Simulation summary

* C2/m As2Te3(001) on Pnma CaH2(001): r2SCAN+rVV10 separation work 0.475 J/m^2, shortest nearest-neighbor distance across the interface 1.65 Å, interface dipole (ID) 0.790 eV
* film of tetragonal AlInP₂(001) [zincblende (100)] on orthorhombic BaGeO₃(001): r2SCAN+rVV10 separation work 0.818 J/m^2, shortest nearest-neighbor distance across the interface 2.16 Å, interface dipole (ID) 1.82 eV